formula, case, method, remark, result
H-covered Ge(110) with one adatom bound to each topmost Ge, "etch step (*Ge)(*GeH)2GeCl + HF(g) → (*Ge)(*GeH)GeClF + *GeH2 (HF breaking the Ge-Ge chain bond), computational cell spanning 1.36 nm² in the surface plane", HSE06-D3(BJ)//r2SCAN+rVV10, "its k-points omit Γ, so the gap may be too wide", "calculated E_gap (thin slab, incl. surface states, before reaction) 2.47 eV; highest occupied orbital energy of the initial slab on the absolute vacuum scale -5.37 eV; E_LUMO (slab, before reaction, vs. vacuum) -2.90 eV; calculated thin-slab bandgap (transition state, surface states included) 1.85 eV; calculated band gap of the thin slab with adsorbed products, including surface states 2.29 eV"
α-quartz SiO2(10-10) with 7.6 vicinal silanols per nm², "etch step (*O)3Si(OH) + HF(g) + H2O(g) → (*O)2SiF(OH) + *OH + H2O(g) (HF breaking the Si-O back bond, with H2O as the proton's relay), computational cell spanning 1.31 nm² in the surface plane", HSE06-D3(BJ)//r2SCAN+rVV10, -, "calculated E_gap (thin slab, incl. surface states, before reaction) 7.54 eV; highest occupied orbital energy of the initial slab on the absolute vacuum scale -9.41 eV; E_LUMO (slab, before reaction, vs. vacuum) -1.87 eV; calculated thin-slab bandgap (transition state, surface states included) 7.01 eV; calculated electronic gap of the thin product slab (surface states included, no gas-phase products present) 7.40 eV; highest occupied eigenvalue of the reacted slab, referenced to the vacuum level, with no gas-phase products present -9.27 eV"
H-covered Si(110) with one adatom bound to each topmost Si, "etch step (*Si)(*SiH)2Si(OCH3) + H2O(g) → (*Si)(*SiH)Si(OCH3)(OH) + *SiH2 (H2O breaking the Si-Si chain bond), computational cell spanning 1.25 nm² in the surface plane", HSE06-D3(BJ)//r2SCAN+rVV10, "its k-points omit Γ, so the gap may be too wide", "calculated E_gap (thin slab, incl. surface states, before reaction) 2.52 eV; highest occupied orbital energy of the initial slab on the absolute vacuum scale -5.30 eV; E_LUMO (slab, before reaction, vs. vacuum) -2.78 eV; calculated thin-slab bandgap (transition state, surface states included) 2.47 eV; calculated band gap of the thin slab with adsorbed products, including surface states 2.49 eV"
"Si0.5Ge0.5(100)-(2×1), with one F on each dimer atom", "etch step (*Ge)(*Si)(*SiF)GeF + HF(g) → (*Si)(*SiF)GeF2 + *GeH (HF breaking the Ge-Ge back bond), at the Ge that starts bonded to F at 1.75, Si at 2.40, Si at 2.47 and Ge at 2.43 Å, whose 2.43 Å bond breaks, 1.22 nm² cell", HSE06-D3(BJ)//r2SCAN+rVV10, "its k-points omit Γ, so the gap may be too wide; one random arrangement of the alloy", "calculated E_gap (thin slab, incl. surface states, before reaction) 1.83 eV; highest occupied orbital energy of the initial slab on the absolute vacuum scale -7.37 eV; E_LUMO (slab, before reaction, vs. vacuum) -5.54 eV; calculated thin-slab bandgap (transition state, surface states included) 1.74 eV; calculated band gap of the thin slab with adsorbed products, including surface states 1.95 eV"
β-Si3N4(10-10) surface with 4.5 NH2 groups and 4.5 NH groups per nm², "etch step (*N)3SiF + HCl(g) → (*N)2SiClF + *NH (HCl breaking the Si-N back bond), computational cell spanning 1.32 nm² in the surface plane", r2SCAN+rVV10, -, "calculated E_gap (thin slab, incl. surface states, before reaction) 4.27 eV; calculated band gap of the thin slab with adsorbed products, including surface states 4.14 eV"
AlN(10-10) passivated with one OH group per top-layer Al and one H atom per top-layer N, "reaction O-H* + TiCl4 → O-TiCl3* + HCl (first ligand exchange), calculated in a cell of 0.93 square nanometers", HSE06-D3(BJ)//r2SCAN+rVV10, other bonds change too, "calculated HOMO–LUMO gap of the thin slab after reaction (including surface states, any gaseous by-product removed) 4.42 eV; position of the slab's highest filled level on the vacuum scale following the reaction and release of any volatile product -8.34 eV; post-reaction slab LUMO (vs. vacuum, any volatile product removed) -3.93 eV"
"amorphous Si2N2O with 1.7 NH2, 3.4 OH and 3.4 NH per nm²", "reaction NH2* + N2H4 → NHNH2* + NH3 (surface group's replacement), calculated in a cell of 1.18 square nanometers", HSE06-D3(BJ)//r2SCAN+rVV10, one patch of a glass that a learned potential made, calculated energy gap of the unreacted thin slab including surface states 5.19 eV; top of the slab's occupied states referenced to vacuum before the step -6.25 eV; pre-reaction slab LUMO (vs. vacuum) -1.06 eV; calculated electronic gap of the thin slab model with its surface states in the TS structure 4.96 eV
"hydroxylated α-Al2O3(0001), with 15.3 bridging OH per nm²", "reaction O-Zr(NEtMe)3* + H2O → O-Zr(NEtMe)2(OH)* + HNEtMe (co-reactant's ligand exchange; following O-H* + Zr(NEtMe)4 → O-Zr(NEtMe)3* + HNEtMe; the grafted Zr is bonded to one O and two OH of the surface), calculated in a cell of 1.37 square nanometers", HSE06-D3(BJ)//r2SCAN+rVV10, the saddle covers only part of the step, calculated electronic gap of the thin slab model with its surface states in the TS structure 4.52 eV
bare (001)-oriented monoclinic ZrO2 surface, "etch step CF4(g) → CF3 (on 1 O and 1 Zr) + F (on 2 Zr) (CF4 breaking its C-F bond), computational cell spanning 1.07 nm² in the surface plane", HSE06-D3(BJ)//r2SCAN+rVV10, "the surface is metastable, as it has a lower form", "calculated E_gap (thin slab, incl. surface states, before reaction) 5.05 eV; highest occupied orbital energy of the initial slab on the absolute vacuum scale -8.05 eV; E_LUMO (slab, before reaction, vs. vacuum) -3.00 eV; calculated thin-slab bandgap (transition state, surface states included) 2.91 eV; calculated band gap of the thin slab with adsorbed products, including surface states 5.00 eV"
"GaN(10-10), with one F on each top Ga and one H on each top N", "etch step *Ga + *NH + HF(g) + HF(g) → *Ga-F + *NH-H + HF(g) (HF splitting its H-F bond over Ga and NH, with a second HF as the proton's relay), 0.99 nm² cell", HSE06-D3(BJ)//r2SCAN+rVV10, the product has a lower form, "calculated electronic gap of the thin product slab (surface states included, no gas-phase products present) 3.79 eV; highest occupied eigenvalue of the reacted slab, referenced to the vacuum level, with no gas-phase products present -8.88 eV; E_LUMO of the reacted slab (E_vac = 0, any gas product removed) -5.09 eV"
bare (110) surface of InP, "etch step *In + *PH2 + HF(g) → *In-F + PH3(g) (HF turning PH2 into PH3; once the site has reacted with 2 HF), computational cell spanning 1.47 nm² in the surface plane", HSE06-D3(BJ)//r2SCAN+rVV10, "its k-points omit Γ, so the gap may be too wide; the saddle covers only a later part of the step", "calculated thin-slab bandgap (transition state, surface states included) 2.34 eV"
bare (111)-oriented bixbyite Y2O3 surface, "etch step *OH + *OH → *O + H2O(g) (H2O forming from OH and a neighbouring OH; once the site has reacted with 2 HBr), computational cell spanning 1.94 nm² in the surface plane", HSE06-D3(BJ)//r2SCAN+rVV10, -, "calculated electronic gap of the thin product slab (surface states included, no gas-phase products present) 4.29 eV; highest occupied eigenvalue of the reacted slab, referenced to the vacuum level, with no gas-phase products present -6.88 eV; E_LUMO of the reacted slab (E_vac = 0, any gas product removed) -2.59 eV"
hydroxylated m-HfO2(-111) slab carrying 2.3 terminal OH and 2.3 bridging OH groups per square nanometre, "reaction O-H* + BH3 → O-BH2* + H2 (first ligand exchange), calculated in a cell of 1.31 square nanometers", HSE06-D3(BJ)//r2SCAN+rVV10, other bonds change too, "calculated electronic gap of the thin slab model with its surface states in the TS structure 5.91 eV; calculated HOMO–LUMO gap of the thin slab after reaction (including surface states, any gaseous by-product removed) 5.68 eV; position of the slab's highest filled level on the vacuum scale following the reaction and release of any volatile product -7.53 eV; post-reaction slab LUMO (vs. vacuum, any volatile product removed) -1.85 eV"
(0001) face of 4H-SiC with one hydrogen atom bonded to every surface silicon atom, "etch step (*C)2Si(OH)2 + H2O(g) → (*C)Si(OH)3 + *CH (H2O breaking the Si-C back bond; once the site has reacted with 1 H2O), computational cell spanning 0.98 nm² in the surface plane", HSE06-D3(BJ)//r2SCAN+rVV10, on the hexagonally stacked one of this polytype's two terraces, "calculated E_gap (thin slab, incl. surface states, before reaction) 3.38 eV; highest occupied orbital energy of the initial slab on the absolute vacuum scale -6.29 eV; E_LUMO (slab, before reaction, vs. vacuum) -2.91 eV; calculated thin-slab bandgap (transition state, surface states included) 2.74 eV; calculated band gap of the thin slab with adsorbed products, including surface states 3.42 eV"
clean AlAs(001)-c(4×4)β surface, "reaction PH3(g) → PH2* + H* (dissociative adsorption) at the two atoms of one dimer (bare As and bare As), central dimer of the block, 1.28 nm² supercell", HSE06-D3(BJ)//r2SCAN+rVV10, "its k-points omit Γ, so the gap may be too wide; other bonds change too", calculated thin-slab band gap including surface states with the products adsorbed 1.17 eV